First-principles data

formula	case	functional	remark	result
amorphous oxide with a metal composition of In:Ga:Zn = 2:1:1	Ga atom (bonded to 4 O; 3.75 Å from the defect) (the lower in shift of 2 such) at an O vacancy holding one H (charge -1; as H on metal; the missing O was bonded to 2 In and 1 Ga; nearest metals In at 2.0 Å, In at 2.1 Å, Ga at 2.1 Å, Zn at 2.7 Å and Zn at 3.2 Å)	r²SCAN	not checked against measurements; a learned potential made the glass; it may ionize in a larger cell; metals trap two of the electrons, and in HSE06 such forms are almost never as stable as charge +1; without the cell's charged background, about 0.2 eV higher per unit of positive charge; with the core hole its sign may differ	initial-state Ga 1s binding-energy shift (relative to its element's mean in the defect-free film) 0.00 eV; initial-state Ga 1s binding-energy shift (relative to the same atom without the defect) -0.23 eV
the reaction Si2H6* → 2 SiH3* on Mo(321) precovered with 10.8 F per nm²	1.11 nm² cell	rev-vdW-DF2	not checked against measurements; an adsorbate has partly split; an adsorbed state may be short-lived; it may split as it lands; the layer rearranges into a higher form than its reference, and a lower one may exist	reaction energy (each species adsorbed separately) -0.37 eV
homogeneous gas-phase protolytic reaction between MoCl4 and HBr producing MoBrCl3 and HCl	-	PBE0-D3(BJ)//ωB97X-D3(BJ)	the same calculation in ωB97M-V missed its lab check on activation energies	activation enthalpy at 298 K (from separated reactants, triplet path) 45.9 kJ/mol
non-crystalline In-Ga oxide of metal composition In:Ga = 1:5	O atom (bonded to 3 Ga; 2.09 Å from the defect) at interstitial H (charge -1; as a hydroxyl; nearest metals Ga at 2.3 Å, Ga at 2.7 Å, Ga at 2.7 Å, Ga at 2.7 Å and In at 2.8 Å)	LAK on r2SCAN geometries	such values missed their lab check; a learned potential made the glass; metals trap two of the electrons, and in HSE06 such forms are almost never as stable as charge +1; includes a lasting rearrangement of the glass	quadrupole coupling C_Q of ¹⁷O 4.70 MHz